DFT results

- amorphous In-Ga-Zn oxide (In:Ga:Zn = 2:2:1), O atom (bonded to 1 In, 2 Ga and 1 Zn; 3.41 Å from the defect) at interstitial H (charge -1; as a hydroxyl; nearest metals Zn at 2.5 Å, In at 2.6 Å, In at 2.6 Å, Zn at 2.9 Å and Ga at 3.0 Å): LAK on r2SCAN geometries (remark: such values missed their lab check; a learned potential made the glass; metals trap two of the electrons, and in HSE06 such forms are almost never as stable as charge +1; includes a lasting rearrangement of the glass) quadrupole coupling C_Q of ¹⁷O 4.23 MHz
- a-InGaZnO4, O atom (bonded to 3 Zn; to 4 Zn without the defect; 1.79 Å from the defect) at an O vacancy (charge +2; the missing O was bonded to 1 Ga and 2 Zn; nearest metals Zn at 1.9 Å, Ga at 2.1 Å, Zn at 2.6 Å, Zn at 2.8 Å and Zn at 3.3 Å): r2SCAN (remark: such values missed their lab check; a learned potential made the glass) quadrupole coupling C_Q of ¹⁷O 3.61 MHz, field-gradient asymmetry η 0.48
- non-crystalline Ga-Zn oxide of metal composition Ga:Zn = 2:1, O atom (bonded to 2 Ga and 2 Zn; 2.98 Å from the defect) at interstitial H (charge +1; as a hydroxyl; nearest metals Ga at 2.4 Å, Zn at 2.5 Å, Ga at 2.7 Å, Ga at 2.8 Å and Zn at 2.8 Å): r2SCAN (remark: such values missed their lab check; a learned potential made the glass) quadrupole coupling C_Q of ¹⁷O 3.64 MHz, field-gradient asymmetry η 0.52
- amorphous oxide with a metal composition of In:Ga:Zn = 3:1:1, O atom (bonded to 1 In and 2 Zn at 1.89 to 2.02 Å), defect-free, melt-quenched sample 3: LAK on r2SCAN geometries (remark: such values missed their lab check; a learned potential made the glass) quadrupole coupling C_Q of ¹⁷O 4.66 MHz
- non-crystalline In-Zn oxide of metal composition In:Zn = 1:1, O atom (bonded to 3 In; 2.66 Å from the defect) at an O vacancy (charge 0; the missing O was bonded to 2 In and 2 Zn; nearest metals Zn at 1.6 Å, In at 2.0 Å, Zn at 2.1 Å, In at 2.3 Å and Zn at 3.4 Å): HSE06 on r2SCAN geometries (remark: such values missed their lab check; a learned potential made the glass; it may ionize in a larger cell) quadrupole coupling C_Q of ¹⁷O 7.11 MHz
- amorphous oxide with a metal composition of In:Ga:Zn = 1:1:4, O atom (bonded to 1 In, 1 Ga and 1 Zn; 2.80 Å from the defect) at an O vacancy holding one H (charge -1; as H on metal; the missing O was bonded to 1 In and 3 Zn; nearest metals Ga at 1.5 Å, In at 1.8 Å, Zn at 2.5 Å, Zn at 2.6 Å and Zn at 3.3 Å): LAK on r2SCAN geometries (remark: such values missed their lab check; a learned potential made the glass; metals trap two of the electrons, and in HSE06 such forms are almost never as stable as charge +1) quadrupole coupling C_Q of ¹⁷O 4.73 MHz
- non-crystalline Ga-Zn oxide of metal composition Ga:Zn = 5:1, O atom (bonded to 4 Ga; 3.04 Å from the defect) at interstitial H (charge -1; as H on metal; nearest metals Ga at 1.5 Å, Ga at 2.0 Å, Ga at 3.2 Å, Zn at 3.3 Å and Ga at 3.6 Å): HSE06 on r2SCAN geometries (remark: such values missed their lab check; a learned potential made the glass; usually not the lowest form at this charge; includes a lasting rearrangement of the glass) quadrupole coupling C_Q of ¹⁷O 3.08 MHz
- non-crystalline In-Ga oxide of metal composition In:Ga = 2:1, O atom (bonded to 2 In and 1 Ga; 3.67 Å from the defect) at interstitial H (charge +1; as a hydroxyl; nearest metals Ga at 2.4 Å, In at 2.4 Å, Ga at 2.6 Å, Ga at 2.6 Å and In at 2.8 Å): LAK on r2SCAN geometries (remark: such values missed their lab check; a learned potential made the glass; includes a lasting rearrangement of the glass) quadrupole coupling C_Q of ¹⁷O 5.12 MHz
- non-crystalline In-Ga oxide of metal composition In:Ga = 1:2, O atom (neighbours Ga at 1.89 Å (which has 4 O), Ga at 2.02 Å (5 O), In at 2.14 Å (5 O), In at 2.57 Å (5 O), In at 2.60 Å (6 O); 2.68 Å from the defect) at an O vacancy holding one H (charge -1; as H on metal; the missing O was bonded to 4 In; nearest metals In at 2.0 Å, In at 2.1 Å, In at 2.2 Å, In at 2.8 Å and Ga at 3.3 Å): LAK on r2SCAN geometries (remark: such values missed their lab check; a learned potential made the glass; metals trap two of the electrons, and in HSE06 such forms are almost never as stable as charge +1) quadrupole coupling C_Q of ¹⁷O 2.59 MHz, field-gradient asymmetry η 0.46
- amorphous oxide with a metal composition of In:Ga:Zn = 1:1:2, O atom (bonded to 3 In and 1 Zn; 2.89 Å from the defect) at an O vacancy (charge 0; the missing O was bonded to 2 In and 2 Zn; nearest metals Zn at 1.7 Å, In at 1.7 Å, In at 2.3 Å, Zn at 3.0 Å and Ga at 3.5 Å): HSE06 on r2SCAN geometries (remark: such values missed their lab check; a learned potential made the glass; the structure isn't a minimum in HSE06) quadrupole coupling C_Q of ¹⁷O 1.42 MHz
- amorphous Ga-Zn oxide (Ga:Zn = 1:1), O atom (bonded to 2 Ga and 1 Zn at 1.85 to 2.05 Å), defect-free, quenched sample 2: LAK on r2SCAN geometries (remark: such values missed their lab check; a learned potential made the glass) quadrupole coupling C_Q of ¹⁷O 5.14 MHz
- non-crystalline In-Zn oxide of metal composition In:Zn = 1:3, O atom (bonded to 1 In and 3 Zn; 2.74 Å from the defect) at interstitial H (charge -1; as H on metal; nearest metals Zn at 1.6 Å, Zn at 1.9 Å, In at 2.7 Å, Zn at 2.9 Å and Zn at 2.9 Å): LAK on r2SCAN geometries (remark: such values missed their lab check; a learned potential made the glass; usually not the lowest form at this charge; includes a lasting rearrangement of the glass) quadrupole coupling C_Q of ¹⁷O -2.74 MHz
- amorphous oxide with a metal composition of In:Ga:Zn = 3:1:2, O atom (bonded to 1 In, 1 Ga and 1 Zn; to 2 In, 1 Ga and 1 Zn without the defect; 3.43 Å from the defect) at interstitial H (charge -1; as a hydroxyl; nearest metals Zn at 2.3 Å, In at 2.4 Å, In at 2.7 Å, In at 2.8 Å and In at 3.0 Å): LAK on r2SCAN geometries (remark: such values missed their lab check; a learned potential made the glass; metals trap two of the electrons, and in HSE06 such forms are almost never as stable as charge +1; includes a lasting rearrangement of the glass) quadrupole coupling C_Q of ¹⁷O 3.16 MHz
- amorphous oxide with a metal composition of In:Ga:Zn = 2:1:1, O atom (bonded to 2 In and 1 Zn at 1.89 to 2.12 Å), defect-free, melt-quenched sample 7: HSE06 on r2SCAN geometries (remark: such values missed their lab check; a learned potential made the glass) quadrupole coupling C_Q of ¹⁷O 4.28 MHz
- a-In2O3, O atom (bonded to 4 In; 2.64 Å from the defect) at an O vacancy holding one H (charge +1; as H on metal; the missing O was bonded to 3 In; nearest metals In at 1.9 Å, In at 2.3 Å, In at 2.4 Å, In at 3.4 Å and In at 4.0 Å): r2SCAN (remark: such values missed their lab check; a learned potential made the glass; the sign means little, as η is near 1) quadrupole coupling C_Q of ¹⁷O -3.73 MHz, field-gradient asymmetry η 0.98
- amorphous In-Ga-Zn oxide (In:Ga:Zn = 1:2:1), O atom (bonded to 1 In and 2 Zn; to 1 In, 1 Ga and 2 Zn without the defect; 2.49 Å from the defect) at an O vacancy holding two H (charge +2; as one H on metal and a hydroxyl; the missing O was bonded to 2 In, 1 Ga and 1 Zn; nearest metals Zn at 2.0 Å, Ga at 2.1 Å, In at 2.5 Å, In at 2.9 Å and Ga at 3.2 Å): HSE06 on r2SCAN geometries (remark: such values missed their lab check; a learned potential made the glass) quadrupole coupling C_Q of ¹⁷O 5.15 MHz